First-principles data

Crystal  Case  Theory  Remark  Oxygen-17 quadrupolar coupling C_Q [MHz]
low-density amorphous structure of InGaZnO4 at 5.24 grams per cubic centimetre  O atom (bonded to 1 In, 2 Ga and 1 Zn at 1.89 to 2.31 Å), defect-free, quenched sample 5  r²SCAN with semicore states  such values missed their lab check; a learned potential made the glass  2.73